{"formula": "V_O in a-In-W-Zn-O (In:W:Zn = 3:1:2)", "case": "Fermi level at the conduction band minimum, against ½O2", "xc": "HISS", "remark": "a learned potential made the glass; not checked against measurements; single trapped electrons weren't searched, and may be lower in hybrids; some of its traps are shallow in r2SCAN, and may ionise in a larger cell; at some sites another trap is over 1 eV lower", "σ(E_f) over sites, q = 0 [eV]": 0.46}
{"formula": "vacuum-separated Hf0.5Zr0.5O2 (001) slab containing 6 cation layers and constructed from the monoclinic structure (space group P21/c)", "case": "Hf and Zr in alternate planes, 2×1 cell, bare, doped with 2 Y for Hf and 1 O vacancy per 53 Å² cell, dopants in the second cation layer at the face with the lower vacuum level before doping", "xc": "one-shot HSE06 on r2SCAN+rVV10 orbitals and geometries", "remark": "not checked against measurements; the k-mesh can miss a band edge", "IE at the face with the higher vacuum level in the undoped film [eV]": 8.88, "IE on the side of the slab with the lower vacuum level before doping [eV]": 9.00, "electron affinity at the face with the higher pre-doping vacuum level [eV]": 3.85, "electron affinity at the face with the lower vacuum level before doping [eV]": 3.97, "calculated energy gap (counting any surface states) [eV]": 5.04}
{"formula": "amorphous SiO2 surface with 4.1 OH groups per nm²", "case": "band of the bend of OH bonded to Si (mixed with the twist of CH2 bonded to C and N; the highest in wavenumber of 3 such; one mode per cell) at the reacting site after the step O-H* + SiMe3(NC4H8) → O-SiMe2(NC4H8)* + CH4, 1.5 nm² cell", "xc": "r2SCAN+rVV10", "remark": "one small patch, and a learned potential made the glass; the product may have lower forms", "proportion of the band due to the named motion [%]": 62}
{"formula": "fully strained Si0.5Ge0.5 on Si(001)", "case": "Si atom (bonded to 2 Si at 2.37 to 2.50 Å and 1 Ge at 2.42 Å; 2.0 Å from the defect's centre; 2.1 Å into the Si0.5Ge0.5 from the interface) at a Ge vacancy (charge -1; spin moment 1 μB; 3.5 Å into the Si0.5Ge0.5 from the interface) in a stack", "xc": "PBEsol ΔSCF on HSE06 geometries", "remark": "atoms' shifts narrowly missed their lab check; one small model of the interface; includes a move of the unpaired electrons, which photoemission may not show; the frozen core made Si's shifts 12% too large in test molecules", "screening part of the defect-induced Si 2p core-level shift (same atom, with vs. without the defect) [eV]": -0.36}
{"formula": "bare Ru(0001)", "case": "ordered monolayer of the thiol C6HF5S (R-SH → RS* + ½ H2, R = pentafluorophenyl), 3.17 molecules per nm², 2 per cell", "xc": "rev-vdW-DF2", "remark": "this kind of calculation missed its lab check; such changes were mostly too negative; a ring has leant over, and binds through its carbons", "overlayer-induced change in work function ΔW [eV]": 0.14}
{"formula": "amorphous InGaZnO_x (In/Ga/Zn molar ratio 1/3/2)", "case": "O atom (bonded to 1 Ga and 2 Zn; 3.31 Å from the defect) at interstitial H (charge +1; as a hydroxyl; nearest metals Ga at 2.3 Å, Zn at 2.4 Å, Zn at 2.4 Å, Ga at 2.7 Å and Zn at 2.7 Å)", "xc": "r2SCAN", "remark": "such values missed their lab check; a learned potential made the glass", "NQCC C_Q for ¹⁷O [MHz]": 4.09, "asymmetry parameter of the nuclear quadrupole interaction": 0.63}
{"formula": "zircon-type HfSiO4", "case": "P_Si-N_O, charge 0, atom: Hf with 1 N at 2.11 Å and 7 O at 2.12 to 2.30 Å, 2.1 Å from the defect", "xc": "r2SCAN", "net Bader charge on Hf in the ground state [e]": 2.70, "defect-induced change in the Bader charge on hafnium [e]": -0.04}
{"formula": "amorphous InGaZnO_x (In/Ga/Zn molar ratio 2/2/1)", "case": "metal with a share of the trapped electrons at interstitial H (charge -1; with two electrons trapped on metals)", "xc": "r2SCAN ΔSCF", "remark": "not checked against measurements; a learned potential made the glass; some sites may ionize in a larger cell; some sites aren't minima in HSE06; some sites include a lasting rearrangement of the glass; most sites are probably less stable than at charge +1", "In 3d ΔBE spread (1σ over the 40 selected sites that are In) [eV]": 0.23}
{"formula": "the gas-phase protolysis TaI5 + HBr → TaBrI4 + HI", "xc": "ωB97X-D3(BJ)", "new Ta–Br bond length in the first product [Å]": 2.46, "Mayer bond order (MBO) of the newly formed Ta–Br bond in the first product": 1.15, "q_Hirshfeld(Ta) in product 1 [e]": 0.36, "r(H–I) for the bond formed in the second product [Å]": 1.61, "H-I Mayer BO (bond formed, product 2)": 0.99}
{"formula": "bare, unpassivated (10-10) GaN", "case": "C atom (in C2H5Al; bonded to 3 H and C) of reacted AlEt3 (split into C2H5Al (on Ga and N) and 2 × C2H5 (on Ga)), coverage 1.01 per nm²", "xc": "r2SCAN on r2SCAN+rVV10 geometries", "remark": "other products may be lower", "C Bader charge (ground state) [e]": -0.01, "final-state partial charge on C from Bader analysis, including the charge of the core hole [e]": -1.09, "Bader electrons gained by the adsorbate upon core-hole creation (overestimates the charge transfer)": 0.15}
{"formula": "α-AlF3(01-12) carrying one AlF3 adspecies", "case": "ligand transfer F* + SOCl2 → Cl* + SOFCl, which hands Cl to the added Al atom (originally bonded to 5 F), 1.92 nm² cell", "xc": "HSE06-D3(BJ)//r2SCAN+rVV10", "remark": "r2SCAN+rVV10 missed its lab check on barriers; a lower path may exist; the barrier may be largely the molecule's release from another site", "intrinsic activation energy (relative to the adsorbed reactant) [eV]": 2.77, "transition-state energy relative to the separated reactants [eV]": 1.31, "energy barrier of the back reaction from the adsorbed products [eV]": 2.24}
{"formula": "N-for-O substitution near the interface of a-SiO2 capping a-InGaZnO4 (model 2)", "case": "6.4 Å into the amorphous InGaZnO4 from interface 1", "xc": "r2SCAN", "remark": "one site in one model; the glass itself may hold the carrier; includes a wider rearrangement of the stack; an unsure charge correction; the same calculation in HSE06 missed its lab check", "ε(+5/+4) − E_VBM, a-InGaZnO4 [eV]": 0.06}
{"formula": "amorphous InGaZnO4 of low density (5.24 g/cm³)", "case": "O atom (bonded to 2 In and 1 Zn; 3.72 Å from the defect) at interstitial H (charge +1; as a hydroxyl; nearest metals Zn at 2.5 Å, Zn at 2.6 Å, Ga at 3.3 Å, Zn at 3.4 Å and In at 3.4 Å)", "xc": "r2SCAN", "remark": "such values missed their lab check; a learned potential made the glass; includes a lasting rearrangement of the glass; the sign means little, as η is near 1", "NQCC C_Q for ¹⁷O [MHz]": 5.36, "asymmetry parameter of the nuclear quadrupole interaction": 0.90}
{"formula": "Pca2₁ Hf0.5Zr0.5O2 with 3.12% Sr on cation sites, compensated by vacancies on 1.56% of O sites", "case": "clamped to the polar phase's (111) plane at +1% biaxial strain, in its own lowest orientation, one quasi-random Zr16Hf15SrO63 cell", "xc": "r2SCAN+rVV10", "effective coordination number (ECN) of Sr": 6.3, "mean bond length around Sr [Å]": 2.448, "effective coordination number (ECN) of Hf": 6.7, "mean bond length around Hf [Å]": 2.134, "effective coordination number (ECN) of Zr": 6.6, "mean bond length around Zr [Å]": 2.148}
{"formula": "BaZrO3 in the perovskite structure with 1 vacant Zr site and 2 vacant O sites for every 8 formula units", "case": "lowest arrangement found, stress-free, space group Pm, pseudocubic axes a ≤ b ≤ c", "xc": "PBEsol", "remark": "the same calculation in r2SCAN+rVV10 missed its lab check; the cell is polar, so this may be a frozen ferroelectric's response; its symmetry isn't settled", "soft-mode frequency ω_s in the a direction [cm⁻¹]": 41, "soft phonon frequency for polarization along b [cm⁻¹]": 41, "soft-mode frequency (E ∥ c) [cm⁻¹]": 17, "Δε_soft/ε_ion along a": 0.26, "relative contribution of the soft mode to the lattice dielectric constant along b": 0.56, "relative weight of the soft mode in the phonon part of the permittivity (E ∥ c)": 0.17}
{"formula": "a shorted capacitor of polar (Pca21) Hf0.5Zr0.5O2 (001) between O-ended RuO2(100) electrodes", "case": "8 cation planes thick, ordered alloy, rutile RuO2 strained to fit the film, abrupt single-domain model, polarization counted from cubic fluorite, with 1/2 H added for each outermost cation at its top interface, at the top electrode", "xc": "PBEsol on r2SCAN+rVV10 geometries", "remark": "the same calculation in r2SCAN+rVV10 missed its lab check; an electrode reconstructed; sensitive to spin; includes any change in the interface's bonding", "electron barrier with polarization pointing away from the electrode minus that with it pointing toward the electrode [eV]": 0.75}